| compound | system | theory | remark | result |
|---|---|---|---|---|
| an interstitial O2 molecule in amorphous InGaZnO4 (cooled at 270 K/ps) | at a site beside a void where it rests at charge 0 as a triplet O2 molecule, with O bonded to no metal, and O bonded to In at 2.59 Å | DD-PBE0 | a learned potential made the glass; not checked against measurements, and a related check on crystals missed; one site in one model | (−2/0) transition level below the conduction band 0.99 eV; (−1/0) acceptor level below the conduction band 1.48 eV; (−2/−1) double acceptor level below the conduction band 0.50 eV |
| N on O's site in amorphous In-Ga-Zn oxide (In:Ga:Zn = 3:1:1) | at an O site originally bonded to Zn at 1.91 Å, Zn at 1.94 Å, In at 2.10 Å | HISS | a learned potential made the glass; not checked against measurements, and a related check on crystals missed; a single hole may be bound too weakly; one site in one model; may include the glass's own relaxation; includes a lasting rearrangement of the glass | (0/+1) donor level below the conduction band 1.82 eV; (0/+1) donor level above the valence band 1.30 eV |